DFT results

[r2SCAN with spin–orbit coupling] PbMgIn2Br6 (R3, #146): valence spin splitting = 0.00 meV, conduction spin splitting = 14 meV, conduction spin splitting coefficient α = 0.16 eV Å